Task: estimate the HSE06 result for CaCoNiSi2 in I-4m2.
Answer: calculated E<sub>g</sub> 0.00 eV

Task: estimate the HSE06 result for a B-on-Zn substitution in chalcopyrite ZnSiAs<sub>2</sub> (1 in every 8 substituted) (remark: doubtful: it includes the strain energy of another functional's geometry).
Answer: substitutional energy 2.72 eV

Q: What does HSE06 give for hexagonal Sc<sub>8</sub>Te (10-10) in P-62m (t<sub>film</sub> = 7.2 Å) (remark: doubtful: it includes the strain energy of another functional's geometry)?
A: The surface energy per unit area is 1.41 J m-2.

Q: What does PET-OMAD-S (machine-learned potential) give for tetragonal SrRu<sub>2</sub>GeAs in I4mm?
A: The cell volume per atom is 18.7 A^3/atom.

Task: estimate the optB86b-vdW result for a Li-on-Pd substitution (site 2 of 3) in rhombohedral Mg<sub>2</sub>Pd<sub>3</sub>Sn<sub>2</sub> in R3m (1 in every 12 substituted) (remark: doubtful: it includes the strain energy of another functional's geometry).
Answer: substitutional energy 0.95 eV

Task: estimate the WC result for the (11-20) surface of Ca4Ag2ZnGa in R-3m (12.8 Å film).
Answer: work function Φ 2.32 eV

Task: estimate the LDA result for orthorhombic Cu<sub>2</sub>CdGeSe<sub>2</sub>S<sub>2</sub> in Fmm2.
Answer: cell volume per atom 20.5 A^3/atom

Q: What does vdW-DF give for rhombohedral NiF<sub>3</sub> (11-20) in R-3 (t<sub>film</sub> = 7.2 Å)?
A: The work function Φ is 8.28 eV.